Computed values

When Rh substituted for one Si atom 0.6 Å below the Si-terminated hexagonal MoSi2(10-11) surface is calculated with r2SCAN+rVV10 on rescaled rev-vdW-DF2 geometries (remark: the same calculation in rev-vdW-DF2 missed its lab check on pure metals), the Rh_Si defect formation energy with chemical potentials from solid Rh and solid Si is 0.71 eV and the energy of segregation from the corresponding site 4.5 Å deep to this site (negative if favorable) is -0.85 eV.